{"formula": "gas-phase ScHCl2···BH3 adduct formed prior to ligand exchange to ScH2Cl and BH2Cl", "case": "singlet state", "xc": "PW6B95-D3(BJ)//ωB97X-D3(BJ)", "remark": "not checked against measurements", "ΔH(298 K) relative to separated reactants [kJ mol⁻¹]": -247.3}
{"formula": "intermediate of the gas-phase ligand exchange Ni(acac)2 + SiH3N(CH3)2 → Ni(N(CH3)2)(acac) + SiH3OC(CH3)(CHC(CH3)(O))", "case": "triplet, with both the old and the new bonds; acac: acetylacetonate", "xc": "ωB97M-V//ωB97X-D3(BJ)", "remark": "not checked against measurements; a ground state's spin is unsure", "ΔH(298 K) relative to separated reactants [kJ mol⁻¹]": -15.3}